Q: What does r2SCAN on r2SCAN+rVV10 geometries give for reacted InMe3 (split into CH3In (on Si) and 2 × CH3 (on Si)) on bare 2×2 adatom–rest-atom reconstructed (111) face of Si (at a coverage of 0.65/nm²) (remark: the real surface's full reconstruction is left out; other products may be lower)?
A: The vacuum level (VL) shift due to the adsorbate, referenced to the adsorbate-free surface is -0.30 eV.

Task: estimate the r2SCAN on r2SCAN+rVV10 geometries result for intact adsorbed SiMe3F on HfO2 (amorphous, 6.7 surface OH per nm²) (at a coverage of 0.84/nm²) (remark: one small patch, and a learned potential made the glass).
Answer: vacuum level (VL) shift due to the adsorbate, referenced to the adsorbate-free surface -0.45 eV

Q: What does r2SCAN on r2SCAN+rVV10 geometries give for the adsorbed product of the step O-SbCl2* + Se(SiMe3)2 → O-SbCl(Se(SiMe3))* + SiMe3Cl (earlier: SbCl3 binds at O-H and loses Cl as HCl) on α-cristobalite SiO2(101) with 4.9 single silanols per nm² (coverage 0.61 per nm²) (remark: the product may have lower forms)?
A: The vacuum level (VL) shift due to the adsorbate, referenced to the adsorbate-free surface is -0.16 eV.